Computed values

Calculations on AgRe8Te8Se8Cl31 (No. 1) with HSE06+D3 yield a density ρ of 4.90 g/cm³.